rev-vdW-DF2//r²SCAN+rVV10 predicts that the etch step (*N)2(*NH)TiF + HCl(g) → (*N)2TiClF···*NH2 (HCl adding across the Ti-N back bond (to *NH); Ti in place of the reacting Si atom) on (0001)-oriented β-Si₃N₄ covered by NH₂ and NH species at respective areal densities of 6.0 and 6.0 per nm² (1.50 nm² cell) (remark: not checked against measurements) has a reaction energy (from the separated reactants to the product) of -0.77 eV.

RPBE predicts that Co diffusion along the Σ7 (0001) twist grain boundary in hcp Ru (remark: the same calculation in r2SCAN missed its lab check) has a migration barrier of the pair of substitutional Co and a vacancy on Ru sites (along [3-1-20]) of 1.52 eV and a migration barrier of the pair of substitutional Co and a vacancy on Ru sites (along [-15-40]) of 1.52 eV.

rev-vdW-DF2 on r²SCAN+rVV10 geometries predicts that one F atom on defective freestanding ML 1H-WSe₂ (single Se vacancy in the top plane) (at the transition state for passing through) (remark: bonds of the sheet break open) has a net spin moment of 1 μB.

DD-r²SCAN predicts that a defect pair of substitutional F on the C site and substitutional Ge on the Si site (F_C–Ge_Si) in 4H-SiC (space group #186) (in its lowest form at each charge) (remark: not checked against measurements) has a relaxation volume (charge +1, Fermi level at the valence band top) of 6.6 Å³, a relaxation volume (charge +1, Fermi level at the conduction band bottom) of 7.1 Å³, a slope of the formation energy with tensile biaxial strain in the (001) plane (charge +1, Fermi level at the valence band top) of -153 meV/%, a slope of the formation energy with tensile strain under uniaxial stress along [100] (charge +1, Fermi level at the valence band top, minimum over orientations) of -127 meV/% and a slope of the formation energy with tensile strain under uniaxial stress along [100] (charge +1, Fermi level at the valence band top, maximum over orientations) of 67 meV/%.

transition-state theory on r²SCAN+rVV10 with RPBE's prefactor gives an isolated Ti adatom at the A-type step (square microfacet) of Co(0001) (remark: this method missed its lab check on barriers; only a scale, as the barrier is under 3 kT) a rate per path of hopping along the step's foot (250 °C) of 2e+11 s⁻¹ and a rate per path of hopping along the step's foot (400 °C) of 3.4e+11 s⁻¹.

PBEsol on HSE06 geometries predicts that Ge on Ga's site next to Mn on Ga's site in wurtzite GaN (space group P63mc) (charge 0, spin 5/2, about C1 symmetry, nucleus: Ge with 4 N at 1.83 to 1.89 Å, part of the defect, 3.21 Å from the atom with the most spin) (remark: the isotropic part lacks core polarization) has an isotropic ⁷³Ge hyperfine coupling a of -2.52 MHz and an axial ⁷³Ge hyperfine coupling b (A∥ = a + 2b) of -0.07 MHz.

DFT (r2SCAN) gives a defect pair of the Sc vacancy and the H interstitial (V_Sc–Hᵢ) in cubic Sc₂O₃ (space group #206) (charge 0, C1 symmetry, local vibrational mode: the 2nd highest of 4, a bend or wag of H across its bond to O) a share of the mode's kinetic energy (on the defect's H) of 0.94, a share of the mode's kinetic energy (on an O 0.98 Å from the defect's H) of 0.04 and an angle of the motion from a ⟨110⟩ direction (for the defect's H) of 4 degrees.

LAK on r²SCAN geometries predicts that InAlP₂ (P-4m2) with 3.12% Se substitution for P (6.8×10²⁰ cm⁻³) (ordered alloy, periodic array of neutral dopants, at the undoped r2SCAN lattice, no spin-orbit coupling) (remark: not checked against measurements) has a shift of the valence band edge on doping (aligned at the host's cores) of -0.055 eV, a spectral weight kept by the valence band edge of 99 %, a share of the valence band edge on Se of 1.4 %, a shift of the conduction band edge on doping (aligned at the host's cores) of -0.049 eV, a spectral weight kept by the conduction band edge of 95 % and a share of the conduction band edge on Se of 2.2 %.

RPBE ΔSCF on r²SCAN+rVV10 geometries gives a C atom (bonded to N and 3 C) of intact adsorbed tBuNH2 on Ir(111), with a quarter layer of O in fcc hollows (2×2) (coverage 0.98 per nm²) (remark: not checked against measurements) a core-level C 1s binding-energy shift (relative to C bonded to N and 3 C in gaseous tBuNH2, after adding the adsorbate-free surface's work function) of -0.06 eV.

DD-PBE0 on HSE06 geometries predicts that Si on Hf's site next to interstitial O in HfO2 (space group Pca21) (charge +1, spin 1/2, about C1 symmetry, nucleus: Hf with 7 O at 2.02 to 2.26 Å, 3.11 Å from the atom with the most spin) (remark: the electron may be partly the host's own) has a net spin on the atom (in its Voronoi cell) of 0.009 electrons.

LDA on r²SCAN+rVV10 geometries gives an unsupported 6-cation-layer Hf₀.₅Zr₀.₅O₂ (101) slab cleaved from the tetragonal P42/nmc phase (indexed on a 3.6 × 3.6 × 5.2 Å cell, Hf and Zr in alternate planes, with 2 H2O taken up on each face, doped with 1 Sr for Hf and 1 O vacancy per 45 Å² cell, dopants in the second cation layer at the face with the higher vacuum level before doping) (remark: not checked against measurements; includes a lasting rearrangement of the host) a solution energy (taking up rock-salt SrO and giving off monoclinic HfO2) of -0.606 eV per Sr.

rev-vdW-DF2 gives the band of the rock of CH3 bonded to Ga (the higher in wavenumber of 2 such; 2 modes per cell) at the reacting site after the step Hf-O-H* + GaMe3 → Hf-O-GaMe2* + CH4 (earlier: HfCl4 binds at O-H and loses Cl as HCl, then H2O replaces the grafted group's Cl with OH, releasing HCl (three times)) on Q³ α-cristobalite SiO₂(101) surface (4.9 SiOH nm⁻²) (1.6 nm² cell) (remark: such values missed their lab check in r2SCAN+rVV10; the product may have lower forms) a harmonic wavenumber (intensity-weighted mean) of 746 cm-1.

hybrid DFT (HSE06) gives a defect pair of substitutional N on the O site and substitutional Sc on the Zr site (N_O–Sc_Zr) in m-ZrO₂ (charge +1, spin 1/2, on the O site with 3 Zr at a mean 2.09 Å, about C1 symmetry, nucleus: Zr with 7 O at 2.04 to 2.29 Å, 3.11 Å from the atom with the most spin) (remark: the isotropic part is numerically unsure by about 3 MHz; the isotropic part lacks core polarization) a principal ⁹¹Zr hyperfine value (smallest in size) of -15.1 MHz, a principal ⁹¹Zr hyperfine value (middle in size) of -15.6 MHz and a principal ⁹¹Zr hyperfine value (largest in size) of -23.9 MHz.

DFT (r2SCAN) predicts that the Σ9 (221)[1-10] symmetric tilt grain boundary in fcc Al (pulled along its normal at 0 K with the lateral lattice held, 80-site bicrystal 5.6 Å across at its narrowest with boundaries 14 Å apart, 450 eV cutoff, strain counted from the clean bicrystal's length) has a distance between the Al-Al neighbours that the load stretches most (at the highest stress) of 4.24 Å, a radius of the largest void, to the nearest nucleus (at the highest stress) of 2.4 Å and a largest lateral slip between neighbouring atoms (at the highest stress) of 0.6 Å.

DFT (r2SCAN) gives a defect pair of substitutional C on the O site and substitutional La on the Hf site (C_O–La_Hf) in ZrHfO₄ (space group #7) (polar orthorhombic phase, Hf and Zr in alternate (001) planes, charge +1, on the O site with 2 Hf at 2.12 to 2.24 Å and 2 Zr at 2.15 to 2.26 Å, atom: Zr with 6 O at 2.04 to 2.22 Å and 1 C at 2.36 Å, 2.4 Å from the defect) a Bader charge of Zr (ground state) of 2.56 e and a change in the Bader charge of Zr (from the perfect crystal) of -0.11 e.

hybrid DFT (HSE06) predicts that an N atom (bonded to 1 Si at 1.78 Å, 1 Al at 1.99 Å and 2 Ga at 2.01 to 2.02 Å; bonded to the added Si; 1.3 Å into the Al0.25Ga0.75N from the interface at the metal face (0001) of Al0.25Ga0.75N) at a Ga dangling bond (backed by three N) with Si in place of the Ga (charge +1; spin moment 1 μB; 0.8 Å into the Al0.25Ga0.75N from the interface at the metal face (0001) of Al0.25Ga0.75N) in a stack of SiO₂/Al₀.₂₅Ga₀.₇₅N (polar faces) (remark: one small model of the interface) has an intrinsic-atomic-orbital (IAO) charge of N (ground state) of -0.93 e.

PBEsol on HSE06 geometries predicts that interstitial Ru in α-Al2O3 (space group R-3c) (charge +1, spin 1/2, about Ci symmetry, nucleus: Al with 6 O at 1.84 to 1.97 Å, 3.67 Å from the atom with the most spin, mean of 2 alike) (remark: the sign means little, as η is near 1) has a quadrupole coupling eQVzz/h of ²⁷Al of -2.30 MHz.

r²SCAN+rVV10//rev-vdW-DF2 predicts that the reaction CH₃NCH* → CH₃N* + CH* on Al-terminated D0₂₃-ZrAl₃(110) (remark: not checked against measurements) has a reaction energy (each species adsorbed separately) of -0.85 eV.

HSE06 (partly with r²SCAN force constants) + T-matrix predicts that the C interstitial (Cᵢ) in AlN (charge +2) (remark: not checked against measurements; the defect's scattering is probably a little low; a charged defect's resonance can depend on the cell's size; from a small supercell, whose images affect the defect strongly; rough, as a distortion around the defect is nearly unstable) has a lowest resonant phonon-scattering frequency (sharp or broad, from the scattering phase shifts) of 3.1 THz.

r²SCAN+rVV10 gives the etch step (*Si)(*SiF)SiF2 + H2O(g) → (*Si)SiF2(OH) + *SiHF (H2O breaking the Si-Si chain bond; once the site has reacted with 1 F2) on slab of Si(110) whose top-layer atoms are each capped with one F (1.25 nm² cell) (remark: its k-points omit Γ, so the gap may be too wide) a highest occupied level of the slab (before the step, relative to vacuum) of -7.08 eV and a lowest unoccupied level of the slab (before the step, relative to vacuum) of -5.07 eV.

hybrid DFT (HSE06) predicts that an N vacancy near the interface of amorphous Al2O3 on amorphous Si3N4 (1.8 Å into the amorphous Si3N4 from interface 2, at a site bonded to 3 Si) (remark: one site in one model; a metastable level; the glass itself may hold the carrier; this method missed its lab check) has a transition level above valence band of amorphous Si3N4 (+2/+1) of 0.49 eV, a transition level below conduction band of amorphous Si3N4 (+2/+1) of 3.95 eV, a transition level above valence band of amorphous Al2O3 (+2/+1) of 2.63 eV and a transition level below conduction band of amorphous Al2O3 (+2/+1) of 2.81 eV.

rev-vdW-DF2 predicts that Sb_B next to an adsorbed H atom in freestanding single-layer h-BN (remark: the conduction band edge is a weakly bound state; such values missed their lab check) has a transition level below conduction band (+1/0) of 3.51 eV and a transition level below conduction band (0/-1) of 0.83 eV.

r²SCAN with a full core hole gives an O atom (neighbours Ga at 1.82 Å (which has 4 O), Ga at 1.84 Å (4 O); 3.78 Å from the defect) at an O vacancy (charge 0; the missing O was bonded to 2 In and 1 Ga; nearest metals In at 1.6 Å, Ga at 1.8 Å, In at 2.7 Å, Ga at 3.0 Å and Ga at 3.3 Å) in amorphous In-Ga-O with In:Ga = 1:2 (1 eV broadening, energy scale calibrated to ZnO's measured peak) (remark: such values missed their lab check; a learned potential made the glass) an onset of the O K-edge absorption (where the cross-section reaches 0.25 Mb) of 531.90 eV, a centroid of the O K-edge absorption (over 528 to 548 eV) of 538.22 eV, a peak energy of the O K-edge absorption (1st of 3 peaks) of 533.6 eV, a peak energy of the O K-edge absorption (2nd of 3 peaks) of 535.5 eV and a peak energy of the O K-edge absorption (3rd of 3 peaks) of 542.9 eV.

DFT (r2SCAN) gives O-doped AlP (F-43m, 3.8×10²⁰ cm⁻³, 1.56% of P sites substituted) (periodic array of neutral dopants, at the undoped r2SCAN lattice, site symmetry 3m, no spin-orbit coupling) (remark: not checked against measurements) a share of the conduction band edge on O of 1.2 % and a spin splitting of the conduction band edge (minority minus majority) of -0.068 eV.

ωB97X-D3(BJ) gives the gas-phase ligand exchange Co(acac)2 + Si2H6 → CoH(acac) + CH3C(O)CHC(CH3)OSiH2SiH3 (acac: acetylacetonate) an activation entropy at 298 K and 1 bar (from separated reactants, quartet path) of -166.8 J/(mol K) and a zero-point contribution to the activation enthalpy (from separated reactants, quartet path) of 5.9 kJ/mol.

hybrid DFT (HSE06) gives a defect pair of substitutional Be on the Ga site and the Ga vacancy (Be_Ga–V_Ga) in monoclinic Ga₂O₃ (charge -1, spin 1/2, on the Ga site with 4 O at a mean 1.84 Å and the Ga site with 6 O at a mean 2.00 Å, about C1 symmetry, nucleus: O with 1 O at 1.30 Å and 1 Ga at 2.20 Å, with the most spin) (remark: this charge is never the stable one; the ground state is unsure) an isotropic ¹⁷O hyperfine coupling a of -46.4 MHz, an axial ¹⁷O hyperfine coupling b (A∥ = a + 2b) of -89.8 MHz, a quadrupole coupling eQVzz/h of ¹⁷O of 15.5 MHz, a field-gradient asymmetry η of 0.89, a net spin on the atom (in its Voronoi cell) of 0.515 electrons and a net s spin on the atom (in its PAW sphere) of 0.009 electrons.

r²SCAN ΔSCF gives an O atom (of a hydroxyl; neighbours Ga at 1.91 Å (which has 4 O), Zn at 2.08 Å (4 O), Zn at 2.18 Å (5 O); H at 0.971 Å; 0.97 Å from the defect) at interstitial H (charge -1; as a hydroxyl; nearest metals Ga at 2.4 Å, Zn at 2.6 Å, Zn at 2.7 Å, Zn at 2.8 Å and Zn at 2.8 Å) in amorphous Ga-Zn oxide (Ga:Zn = 1:5) (remark: a learned potential made the glass; metals trap two of the electrons, and in HSE06 such forms are almost never as stable as charge +1; includes a lasting rearrangement of the glass; without the cell's charged background, about 0.2 eV higher per unit of positive charge) a core-level O 1s binding-energy shift (relative to its element's mean in the defect-free film) of 1.83 eV.

optB86b-vdW on r²SCAN geometries gives substitutional Cr on the Ti site (Cr_Ti) in Ti₂CN (space group #141) (an ordered alloy) (remark: not checked against measurements) a solution energy (against bulk Cr and bulk Ti) of 2.58 eV.

r²SCAN on HSE06 geometries predicts that substitutional Tc on the Ti site (Tc_Ti) in antiferrodistortive TiSrO₃ (charge +1, spin 1, about C1 symmetry, nucleus: Tc with 6 O at 1.89 to 2.01 Å, part of the defect and with the most spin) (remark: not checked against measurements; some of the distortion may be the host's own) has a quadrupole coupling eQVzz/h of ⁹⁹Tc of 19.9 MHz.

optB88-vdW//rev-vdW-DF2 predicts that the reaction Rh(EtCp)(chd)(g) + 13 HCOOH(g) → Rh(s) + 26 CO(g) + 43/2 H2(g) (chd: 1,3-cyclohexadiene) (remark: this method missed its lab check, putting depositions too far uphill) has an electronic reaction energy of 29.93 eV, a reaction free energy with each gas at 1 bar (200 °C) of 2.05 eV, a reaction free energy with each gas at 1 bar (300 °C) of -2.59 eV and a reaction free energy with each gas at 1 bar (400 °C) of -7.27 eV.

PBE0-D3(BJ)/SMD//B3LYP-D4 gives the aqueous-phase oxidation of Ge(SiH₃)(OH)₂-SiH₃ (a model cluster for SiGe) with H₂O₂ at the Ge-Si bond (1 further explicit water, etchant at 1 mol/L, multistep oxidation) (remark: this method missed its lab check; no saddle was found, so a constrained structure stands in for it; in ωB97M-V/SMD it lies below a neighboring minimum, so is no barrier from that side) a Gibbs energy of the second transition state relative to the separated reactants (Ge-Si breaks, 25 °C) of 87.9 kJ/mol.

hybrid DFT (HSE06) gives substitutional Ga on the P site (Ga_P) in InP (in its lowest form at each charge) a relaxation volume (charge -1, Fermi level at the valence band top) of 10.4 Å³, a relaxation volume (charge -1, Fermi level at the conduction band bottom) of -3.8 Å³, a slope of the formation energy with tensile biaxial strain in the (001) plane (charge -1, Fermi level at the valence band top) of -42 meV/%, a slope of the formation energy with tensile strain under uniaxial stress along [110] (charge -1, Fermi level at the valence band top, minimum over orientations) of -40 meV/% and a slope of the formation energy with tensile strain under uniaxial stress along [110] (charge -1, Fermi level at the valence band top, maximum over orientations) of -2 meV/%.